In6N4PAs (P3m1) was studied in r²SCAN, where its cell length a equals 3.744 Å and its lattice parameter c equals 18.76 Å.

Hf4NiSn (P4/mcc) was studied in r²SCAN+rVV10, where its average volume per atom equals 19.9 Å³/atom.

Within HSE, the (1 0 0) surface of Cs2RbI3 (Immm) (5.3 Å film) is found to have a conduction band minimum below the vacuum level of 1.41 eV.

Within HSE, the neutral Sc vacancy (VSc) in Y3ScIr4 (P4/mmm) (32-atom cell) (remark: doubtful) is found to have a DOS within ~0.4 eV of EF of 0.289 states/eV per atom.

Pd at the Nb position (PdNb) in NbS (P3m1) (1 in 18) was studied in HSE, where its DOS within ~0.4 eV of EF equals 0.458 states/eV per atom.

Within WC, LaAu2ZnAl2 (P-3m1) is found to have a DOS within ~0.2 eV of EF of 0.519 states/eV per atom.

The (0 1 0) surface of YAgSi (Pnma) (8.3 Å film) was studied in v2-sregTM, where its DOS within ~0.2 eV of EF equals 0.320 states/eV per atom.

Fe substituting for Mg in LiNbO3-type MgTiO3 (R3c) (1 in 8) was studied in BEEF-vdW, where its theoretical max. energy gap near EF equals 1.213 eV and its theoretical highest occupied to lowest unoccupied eigenvalue gap equals 0.405 eV. When undoped MgTiO3 (geikielite, R-3) is measured, the band gap is 3.7 eV.